Simulation summary

Within r²SCAN+rVV10 with HSE06 band edges, the Mo<sub>0.25</sub>W<sub>0.75</sub>S<sub>2</sub>/WTeS vdW heterojunction is found to have an electron barrier from the lower sheet into the upper of 0.447 eV. Within r²SCAN+rVV10 with HSE06 band edges, Mo0.25W0.75S2 on MoSeTe is found to have an electron barrier from the lower sheet into the upper of -0.468 eV. Within r²SCAN+rVV10 with HSE06 band edges, the MoSeTe/Mo<sub>0.5</sub>W<sub>0.5</sub>Se<sub>2</sub> vdW heterojunction is found to have an electron barrier from the lower sheet into the upper of 0.222 eV. Mo0.75W0.25Se2 on WTeSe was studied in r²SCAN+rVV10 with HSE06 band edges, where its electron barrier from the lower sheet into the upper equals 0.147 eV. the WTeS/MoSe<sub>2</sub> vdW heterojunction was studied in r²SCAN+rVV10 with HSE06 band edges, where its electron barrier from the lower sheet into the upper equals -0.536 eV. Within r²SCAN+rVV10 with HSE06 band edges, MoSi2N4 on Mo0.5W0.5Se2 is found to have an electron barrier from the lower sheet into the upper of 0.064 eV. phosphorene on Mo0.5W0.5Se2 was studied in r²SCAN+rVV10 with HSE06 band edges, where its electron barrier from the lower sheet into the upper equals -0.128 eV. Within r²SCAN+rVV10 with HSE06 band edges, the HfSeS/Mo<sub>0.75</sub>W<sub>0.25</sub>Te<sub>2</sub> vdW heterojunction is found to have an electron barrier from the lower sheet into the upper of -0.980 eV. the PbFI/SnSe<sub>2</sub> vdW heterojunction was studied in r²SCAN+rVV10 with HSE06 band edges, where its electron barrier from the lower sheet into the upper equals 0.894 eV. the ZrSeS/ZrSSe vdW heterojunction was studied in r²SCAN+rVV10 with HSE06 band edges, where its electron barrier from the lower sheet into the upper equals 0.099 eV. Within r²SCAN+rVV10 with HSE06 band edges, TeO2 on SnS2 is found to have an electron barrier from the lower sheet into the upper of 1.968 eV. the GaS/phosphorene vdW heterojunction was studied in r²SCAN+rVV10 with HSE06 band edges, where its electron barrier from the lower sheet into the upper equals 0.319 eV.